{"formula": "In2TeS", "sg": "Pmn21", "xc": "PET-MAD-S 1.6 (machine-learned potential)", "remark": "doubtful: it relaxed to a cell whose proportions differ from the given one's by over 8%", "bulk modulus B_0 [GPa]": 25}